First-principles data

HSE06 on r2SCAN geometries predicts that an In atom (bonded to 6 O; 3.72 Å from the defect) at an O vacancy holding one H (charge +1; as H on metal; the missing O was bonded to 2 In and 1 Ga; nearest metals Ga at 1.9 Å, In at 2.0 Å, In at 2.4 Å, Ga at 3.3 Å and Zn at 3.4 Å) in InGaZnO4 (amorphous, quench rate = 3 K/ps) (remark: such values missed their lab check, which had only other elements; a learned potential made the glass) has a ¹¹⁵In quadrupole coupling C_Q (eQV_zz/h) of -254 MHz.